Calculated properties

When gaseous Ga2(NHtBu)2Cl4 (from the crystal with space group P21/c, Z = 2 per primitive cell) is calculated with rev-vdW-DF2, the lowest harmonic wavenumber is 10 cm-1.